Computed values

formula  system  functional  remark  result
Ca adatom on a free-standing h-BN monolayer with a 21.8° 5-7 grain boundary with N-N bonds  at its adsorption site for approach from above  r²SCAN+rVV10  this method missed its lab check  z coordinate relative to the sheet's mid-plane 1.90 Å
neutral Be atom interacting with a neutral Al atom in vacuum  lowest-lying state found, classical elastic scattering, repulsive part of the interaction, vs. relative kinetic energy  scalar-relativistic MP2  not checked against measurements  momentum-transport cross section for collisions at 100 eV 1.55 Å²; momentum-transport cross section for collisions at 300 eV 0.733 Å²; momentum-transport cross section for collisions at 1000 eV 0.267 Å²; momentum-transport cross section for collisions at 3000 eV 0.0832 Å²
cleavage of the SiH₂-Si backbond by HF₂⁻ in water on an edge of the H-capped Si10 cage model of Si(100)  3 additional explicit water molecules, 1 M etchant, associative mechanism  B3LYP-D4/C-PCM  this method missed its lab check; rough, as its top isn't a saddle; B3LYP-D4 and ωB97M-V disagree, so the saddle may be misplaced  Gibbs energy change at 25 °C on going from the structure at the foot of the ωB97M-V barrier to the one at its top 122.6 kJ mol⁻¹
ZB GaN containing 4.17% ytterbium (cation basis)  fully relaxed Ga₄₆Yb₂N₄₈ supercell, one special quasi-random structure  DFT (r2SCAN)  not checked against measurements  total energy relative to the wurtzite structure 19.7 meV per formula unit
amorphous ternary oxide containing indium and zinc in a mole ratio of 1 to 2  In atom (bonded to 6 O; 2.82 Å from the defect) at interstitial H (charge +1; as a hydroxyl; nearest metals Zn at 2.3 Å, In at 2.6 Å, In at 2.8 Å, In at 2.9 Å and Zn at 3.2 Å)  HSE06 on r²SCAN geometries  such values missed their lab check, which had only other elements; a learned potential made the glass  ¹¹⁵In quadrupolar coupling constant C_Q 206 MHz
TaC(100)-supported Au_5 cluster (bare support)  not reacted with the substrate  RPBE  the same calculation in r2SCAN+rVV10 missed its lab check; a larger cell may hold a lower, longer shape  energy of the heaped or upright form less the flat-lying form 0.60 eV
near-interface oxygen vacancy in a-Al₂O₃/a-InGaZn₄O₇  a-Al₂O₃ side of interface 1, d = 0.2 Å  DFT (r2SCAN)  one site in one model; one charge is only metastable; a nearby site is lower; a lower state of another sort isn't counted; a lower structure may be missing; the same calculation in HSE06 missed its lab check  thermodynamic charge-state transition energy (+2/+1) measured from the valence band top of amorphous InGaZn₄O₇ 1.98 eV; thermodynamic charge-state transition energy (+2/0) measured from the valence band top of amorphous InGaZn₄O₇ 1.61 eV
the reaction MoCl4(g) + 2 Si2H6(g) → MoSi2(s) + 2 SiCl2(g) + 6 H2(g)  -  rev-vdW-DF2  this method missed its lab check, putting depositions too far uphill  ΔE_elec of reaction -1.96 eV; free energy of reaction, ΔG_r, at 200 °C and a partial pressure of 1 bar for each gas -4.80 eV; free energy of reaction, ΔG_r, at 300 °C and a partial pressure of 1 bar for each gas -5.32 eV; free energy of reaction, ΔG_r, at 400 °C and a partial pressure of 1 bar for each gas -5.85 eV
gaseous Ti(NH2)2(NMe2)2  name: diamidobis(dimethylamido)titanium  ωB97M-V without VV10//ωB97X-D3(BJ)  not checked against measurements  isotropic static electronic polarizability 19.6 Å³
gaseous GeCl(NMe2)  name: chloro(dimethylamido)germanium  CCSD(T)//ωB97X-D3(BJ)  not checked against measurements  VIE 9.11 eV; AIE 8.52 eV; vertical first electron affinity 0.12 eV; adiabatic electron affinity EA_ad 0.53 eV; VDE of the anion 1.39 eV
hydroxylated monoclinic ZrO₂(1̄11) surface with a bridging OH density of 4.5 nm⁻²  reaction O-H* + O-Zr(C5H5)(NMe2)2* → (O)2Zr(C5H5)(NMe2)* + HNMe2 (later ligand exchange; following O-H* + ZrCp(NMe2)3 → O-Zr(C5H5)(NMe2)2* + HNMe2; the grafted Zr is bonded to two O of the surface), 1.33 nm² surface cell  ωB97M-V//r²SCAN+rVV10  r2SCAN+rVV10 missed its lab check on barriers; a higher saddle may lie on the way; may be largely strain  barrier height 0.95 eV; ΔE‡_rev (adsorbed products) 0.80 eV
the reaction CH2* → CH* + H* on Mo(321)  -  optB88-vdW//rev-vdW-DF2  the same calculation in rev-vdW-DF2 missed its lab check  E_a from the adsorbed reactant 0.41 eV
gas-phase reaction AlH2(Me-amd) → AlH2(CH3) + CH3NCNCH3  Me-amd: N,N'-dimethylacetamidinate  optB88-vdW//PBE0-D3(BJ)  not checked against measurements  Δ_rH(298 K) 253.8 kJ mol⁻¹
the gas-phase dissociative ionization e⁻ + C2F5CH2OH → CF3CF2CHOH⁺ + H + 2 e⁻  parent molecule: 2,2,3,3,3-pentafluoro-1-propanol  ωB97M-V//ωB97X-D3(BJ)  -  E_th (thermochemical, 0 K) 12.11 eV
gaseous SiH2(CO)  name: carbonyldihydridosilicon  ωB97M-V//ωB97X-D3(BJ)  not checked against measurements  VIE 8.98 eV; AIE 8.47 eV; adiabatic electron affinity EA_ad 0.50 eV; VDE of the anion 1.32 eV
borazine adsorbed on α-cristobalite SiO2(101) with 4.9 single silanols per nm²  coverage 0.61 per nm², intact  r²SCAN+rVV10  -  shortest H-bond distance r(H···N), surface O-H donor 2.03 Å; maximum change in B–N bond length upon adsorption 0.013 Å